Calculated properties

With LDA, we obtain for La-doped wurtzite Al₀.₇₅Sc₀.₂₅N with La on 8.33% of cation sites ((0001) film, -1% biaxial strain, one Al₃₂Sc₁₂La₄N₄₈ SQS) (remark: not checked against measurements) a longitudinal sound velocity v33^D of 8.38 km s⁻¹. Calculations on Mg,W-codoped polar orthorhombic Hf₀.₅Zr₀.₅O₂ (Pca2₁) with 3.12% Mg and 3.12% W on the cation sites (mechanically free, single Hf₁₅Zr₁₅MgWO₆₄ SQS, monodomain, long axis as 1, polarization as 3, sign of P taken from the fluorite reference) with LDA (remark: not checked against measurements) yield a stiffness tensor element c44 of 88 GPa, a stiffness tensor element c55 of 93 GPa and a stiffness tensor element c66 of 130 GPa. Calculations on aqueous [PbCl(H2O)3]⁺ (distorted seesaw, singlet) with B3LYP-D4/C-PCM with no outer waters yield a highest harmonic vibrational frequency of 3825 cm⁻¹. With HSE, we obtain for interstitial Mn in monoclinic ZrO2 (space group P21/c) (remark: a lower state may be missing; a charge may not be stable; the carriers may be the host's own; this method missed its lab check) an upper limit of the stable charge-state range of 5 e.